First-principles data

| compound | case | method | remark | (+4/+3) charge transition level above the VBM of amorphous In2O3 [eV] | (+3/-1) charge transition level above the VBM of amorphous In2O3 [eV] |
|---|---|---|---|---|---|
| an O vacancy with added N near the interface of amorphous HfO2 on amorphous In2O3 | 0.0 Å into the amorphous HfO2 from interface 1 | TASK | one site in one model; includes a wider rearrangement of the stack; the same calculation in HSE06 missed its lab check | 0.99 | 0.90 |